[r²SCAN+rVV10] La4ZrAs5 (space group I4): quadrupole coupling size (Zr) = 32.4 MHz, highest NQR line (Zr) = 9.73 MHz
[r²SCAN] hexagonal CaLaGe (space group P-62m, hexagonal): volume = 29.1 Å³/atom
[r²SCAN+rVV10] rhombohedral K₅AgBi₂ (space group R-3m, rhombohedral): distance to the next valence band = 0.00 eV
[r²SCAN+rVV10] 2H-CrS₂ (space group P6₃/mmc, hexagonal): distance to the next valence band of its spin = 0.00 eV
[r²SCAN+rVV10] C38H32F2N2Si2 (space group P-1): electrons per atom (filled shells, C 2p) = 2.9, band centre from the valence band top (filled shells, C 2p) = -4.35 eV, electrons per atom (filled shells, F 2p) = 5.6, band centre from the valence band top (filled shells, F 2p) = -5.27 eV
[r²SCAN] CsS2IO8 (space group C2/m): mean Bader basin volume (Cs) = 36.0 Å³, mean Bader basin volume (S) = 3.8 Å³, mean Bader basin volume (I) = 26.0 Å³, mean Bader basin volume (O) = 17.2 Å³
[r²SCAN+rVV10] monoclinic RbTlSiS₃ (space group C2/m, monoclinic): gap slope with pressure = -129 meV/GPa, calculated gap slope with log volume = 2.60 eV, calculated least direct gap slope with log volume = 2.76 eV, hydrostatic bulk modulus = 20.1 GPa
[r²SCAN] monoclinic BaNbF₇ (space group P2₁/m, monoclinic): field gradient Vzz (Ba) = 3.37 ×10²¹ V/m², field gradient's asymmetry (Ba) = 0.77, quadrupole coupling size (Ba) = 19.2 MHz, highest NQR line (Ba) = 10.5 MHz, field gradient Vzz (Nb) = -3.41 ×10²¹ V/m², field gradient's asymmetry (Nb) = 0.26